First-principles data

When Yb₂ZnSe₄ (ytterbium zinc selenide) [Fd3̄m, no. 227] is calculated with r2SCAN+rVV10, the bandgap calculated with spin–orbit coupling (SOC) is 0.00 eV.